Calculated properties

[DFT (r2SCAN)] F4 O1 Rb2 Se1 (Cmcm): rate of change of the band gap with pressure = 44.6 meV/GPa, computed dE_g/d ln V = -1.12 eV, computed dE_g^dir/d ln V = -1.06 eV, bulk modulus B = 25.0 GPa
[r2SCAN shifted to the HSE06 gap] F12 Fr4 Ga2 K1 Li1 (R-3m): lowest photon energy with direct absorption coefficient α_dir ≥ 1 μm⁻¹ = 8.33 eV, computed offset of the absorption onset above the band gap = 0.22 eV, lowest photon energy with direct absorption coefficient α_dir ≥ 10 μm⁻¹ = 9.03 eV, linear absorption coefficient (direct transitions, 589 nm) = 0.00 per μm, photovoltaic efficiency limit of a 0.5 μm film from direct optical transitions = 0.0 %
[DFT (r2SCAN)] Ir2NbSi (Cmcm): Ir 5d PDOS at E_F (states/eV/Ir atom) = 0.48, Nb 4d PDOS at E_F (states/eV/Nb atom) = 0.38, Si 3p PDOS at E_F (states/eV/Si atom) = 0.15
[DFT (r2SCAN)] C3 Sc2 Sn3 Ti4 (C2/c): V_zz at the Sc nucleus = 1.33 ×10²¹ V/m², EFG asymmetry parameter η at the Sc site = 0.47, unsigned quadrupole coupling constant (QCC) of Sc = 7.10 MHz, highest ν_NQR(Sc) = 1.49 MHz
[r2SCAN+rVV10] La6P2NS3 (C2/m): free-carrier plasma energy without interband screening = 3.13 eV, smallest principal Drude plasma energy ħω_p = 3.02 eV, lowest plasmon energy = 1.66 eV, photon-energy span of the clear window above the plasmon = 0.48 eV, solar absorptance α_s (opaque) = 58 %, visible transmittance T_vis at a film thickness of 10 nm = 79 %
[DFT (r2SCAN)] Nb1 Pt1 V2 (P42/mmc): resistivity–mean free path product along the worst axis = 18.8 ×10⁻¹⁶ Ω m²
[DFT (r2SCAN)] Co1 Ge1 Mn2 (P4/mmm): shear modulus of elasticity = 64.5 GPa, modulus of elasticity in tension = 167 GPa, Poisson's ratio ν = 0.29, ρ_calc = 7.52 g/cm3, bulk modulus B = 132 GPa, universal elastic anisotropy (A_U) = 2.8
[DFT (r2SCAN)] Y3Au2Ga9 (Immm): interband ε_2 averaged over 800–2500 nm = 39